Q: What does r2SCAN give for intermetallic Fe3Co3Sn2 (Pmmm)?
A: The E_f is 0.07 eV/atom.

Task: estimate the r2SCAN result for intermetallic MoZnAl2 (I4/mmm).
Answer: E_f -0.30 eV/atom

Task: estimate the r2SCAN result for nickel osmium oxide (NiOsO4) (Cmmm).
Answer: E_f -1.17 eV/atom

Q: What does r²SCAN+rVV10 give for platinum ruthenium oxide (PtRu11O48) (C2)?
A: The E_f is -0.59 eV/atom.

Task: estimate the r²SCAN+rVV10 result for ordered Sr0.8Ca0.2O (I4/m).
Answer: E_f -3.07 eV/atom

Task: estimate the r2SCAN result for scandium hafnium nitride (Sc2HfN2) (R-3m) (NM calculation).
Answer: E_f -1.67 eV/atom

Q: What does r2SCAN give for intermetallic Cu2HfSn (Fm-3m)?
A: The E_f is -0.07 eV/atom.

Q: What does r2SCAN give for PrZnSbO (P4/nmm)?
A: The E_f is -1.83 eV/atom.

Q: What does r2SCAN give for intermetallic TiTa6Mo5 (Cmmm)?
A: The E_f is -0.15 eV/atom.

Q: What does r2SCAN give for intermetallic Li3MgAg6 (P4mm)?
A: The E_f is -0.13 eV/atom.

Task: estimate the r2SCAN result for Ba2LaTaO6 (C2/m).
Answer: E_f -3.38 eV/atom

Task: estimate the PBEsol result for intermetallic Rh2Sn (Pnma).
Answer: E_f -0.37 eV/atom